DFT results

pristine Ru(0001), Ru atom (in C8H10O2Ru; bonded to 6 C, and to 2 Ru of the surface) of the adsorbed product of the step Ru(dmbd)(CO)3 → Ru(dmbd)(CO)2* + CO* (dmbd = 2,3-dimethylbutadiene), coverage 0.99 per nm² | r2SCAN ΔSCF on r2SCAN+rVV10 geometries (remark: its lab check passed, but had no case like this; the product may have lower forms; less sure for a transition metal in a compound) | Ru 3d5/2 binding energy (referenced to the Fermi level, calibrated to one measured line): 280.09 eV | XPS chemical shift of Ru 3d5/2 from the substrate component: 0.10 eV | ΔBE_initial(Ru 3d5/2) vs. substrate peak: -0.23 eV | final-state component of the Ru 3d5/2 CLS (referenced to the substrate line): 0.33 eV
bare RuAl (110) substrate, surface Ru atom (bonded to 6 Al and 4 Ru, and to C of the adsorbate; level with the adsorbate-free surface's top heavy atom) beside intact adsorbed COS, coverage 1.00 per nm² | r2SCAN ΔSCF on r2SCAN+rVV10 geometries (remark: its lab check passed, but had no case like this; its calibration, in a metal, may not carry over; at best metastable, as a reacted form is lower) | Ru 3d5/2 binding energy (referenced to the Fermi level, calibrated to one measured line): 278.91 eV